Simulation summary

compound & case & method & remark & reaction energy from the separated reactants to the adsorbed products [eV] & energy of the separated products relative to the separated reactants [eV] \\
\hline
a-HfO2 slab with 6.7 surface OH per nm² & reaction O-H* + Hf(NMe2)4 → O-Hf(NMe2)3* + HNMe2 (Hf(NMe2)4 = tetrakis(dimethylamido)hafnium) at a full inhibitor layer of HCOOH (bound by HCOOH + OH* → CHO2* + H2O; 6.7 per nm²), less one molecule per cell,, slab cell with a surface area of 1.19 nm² & ωB97M-V//r2SCAN+rVV10 & not checked against measurements; one patch of a glass that a learned potential made; other bonds change too; the inhibitors move aside, over an unknown barrier & -1.77 & -1.19 \\